Computed values

According to PBEsol, a neutral Sb vacancy in a sheet of SbAsO3 (30-atom cell, from the pure elements) has an energy of formation of 4.07 eV.
At the r2SCAN level, the (1 0 0) face of BaAl2S4 (barium aluminum sulfide) (I422) (3.8 Å slab) shows a VBM depth below vacuum of 6.07 eV.
According to BEEF-vdW, Ca2MnPd3As4 (P-4m2) has a D(E) averaged from about 0.4 eV below to about 0.4 eV above EF of 0.404 states/eV per atom, a spin polarization P close to the Fermi level of 3.86 % and a largest on-site spin moment of 3.649 μB.
At the r2SCAN level, MgPtNiAl (1 1 0) (F-43m) (4.3 Å slab) shows a γ_surf of 1.31 J m⁻².
At the HSE06 level, Ag3Au3Cu (Imm2) shows a D(E) averaged from about 0.4 eV below to about 0.4 eV above EF of 0.225 states/eV per atom.
At the HSE06 level, a neutral Sc vacancy (site 1 of 3) in Sc7P3 (P63mc) (40-atom cell, Sc-rich) (remark: doubtful: it includes the strain energy of another functional's geometry) shows an energy of formation of 2.74 eV.
At the N12 level, ordered Ga0.5Al0.5Sb (Pca21) shows a theoretical highest occupied to lowest unoccupied eigenvalue gap of 0.000 eV.
At the r2SCAN+D3(BJ) level, neutral oxygen in an interstitial position (O_i) in ordered HfPtS1.5Se2.5 (P3m1) (supercell size: 48 atoms) shows a largest atomic shift in the host crystal of 1.270 angstrom.
According to r2SCAN+D3(BJ), an ultrathin sheet of ordered HfS1.25Se0.25Te0.5 (Pm) (layer number N = 1) has a ΔEf of -1.54 eV/atom.
According to r2SCAN, the (0 1 0) face of SrTeO4 (strontium tellurate) (P2/c) (18.1 Å slab) has a VBM depth below vacuum of 5.81 eV.
At the HSE06 level, manganese incorporated on the silicon sublattice (Mn_Si) (site 2 of 3) in ordered Ge0.8125Si0.1875 (Cm) (1 out of 12) shows a theoretical highest occupied to lowest unoccupied eigenvalue gap of 0.000 eV, a net magnetic moment of the simulation cell (spin only) of 3.001 μB and a largest on-site spin moment of 3.863 μB.
According to LDA, the (110) surface of VNiGa (I4mm) (11.3 Å film) has a D(E) averaged from about 0.2 eV below to about 0.2 eV above EF of 0.913 states/eV per atom.
At the SOGGA level, a neutral B interstitial in Ca2PtAl3 (P63/mmc) (36-atom cell, from the pure elements) shows an energy of formation of 2.03 eV.
According to r2SCAN, Zn2CdHgTeSe3 (Cm) has an electron effective mass of 0.08 m0.
According to PET-OMat-S (machine-learned potential), Y4Co2Pd (C2/m) has an average volume per atom of 22.0 Å³ per atom.
According to r2SCAN, manganese incorporated on the germanium sublattice (Mn_Ge) in D03 Fe3Ge (1 out of 8) has a D(E) averaged from about 0.4 eV below to about 0.4 eV above EF of 0.759 states/eV per atom, a spin polarization P close to the Fermi level of -47.13 %, a net magnetic moment of the simulation cell (spin only) of 61.28 μB and a largest on-site spin moment of 3.188 μB.